{"formula": "Ni3In", "sg": "Pm-3m", "case": "+1.5% shear, axes [001] and [110]", "xc": "OFR2", "density of states within about 0.2 eV of the Fermi energy [states/eV per atom]": 0.853, "mean carrier speed at the Fermi energy [10⁵ m/s]": 2.600, "electron spin polarization in an energy window around EF [%]": -58.65, "max. atomic spin moment ms [μ_B]": 0.279, "E_strain [meV/atom]": 0.948, "stress in shear [GPa]": 1.618}
{"formula": "La2Cu2AlGa5", "sg": "Amm2", "xc": "HSE06", "density of states within about 0.2 eV of the Fermi energy [states/eV per atom]": 0.283}
{"formula": "Ba2InSbP", "sg": "P21/m", "xc": "PBEsol", "density of states within about 0.2 eV of the Fermi energy [states/eV per atom]": 0.464}
{"formula": "B2 PdAl", "sg": "Pm-3m", "case": "uniaxial strain ε = +0.5% along [111]", "xc": "r2SCAN+rVV10", "density of states within about 0.2 eV of the Fermi energy [states/eV per atom]": 0.298, "mean carrier speed at the Fermi energy [10⁵ m/s]": 11.00, "E_strain [meV/atom]": 0.262, "uniaxial stress (+ tensile, − compressive) [GPa]": 1.247}
{"formula": "Sc2FeGa4Sn2", "sg": "I4/mmm", "xc": "r2SCAN", "density of states within about 0.2 eV of the Fermi energy [states/eV per atom]": 0.239, "Hill shear modulus [GPa]": 35.43, "E_VRH [GPa]": 93.52, "elastic modulus C11 [GPa]": 167.7, "elastic modulus C12 [GPa]": 29.76, "elastic modulus C13 [GPa]": 55.16}
{"formula": "Mg2RhIn", "sg": "Cmcm", "xc": "vdW-DF3-opt1", "density of states within about 0.2 eV of the Fermi energy [states/eV per atom]": 0.439}
{"formula": "ScCu5Au4", "sg": "C2/m", "xc": "PBEsol", "density of states within about 0.2 eV of the Fermi energy [states/eV per atom]": 0.349}
{"formula": "Pd2AuCoSn4", "sg": "P-3m1", "xc": "LDA (VWN)", "density of states within about 0.2 eV of the Fermi energy [states/eV per atom]": 0.591}